DFT results

monoclinic InGaAl4N6 in Cm, monoclinic, under uniaxial strain of -2.25% in the [010] direction, other dimensions fixed by PBEsol → electron effective mass m* 0.26 m_0
monoclinic ordered Y3Ta0.5Nb0.5O7 in C2/m, monoclinic by r²SCAN → directionally averaged hole effective mass (harmonic mean) 1.765 m_0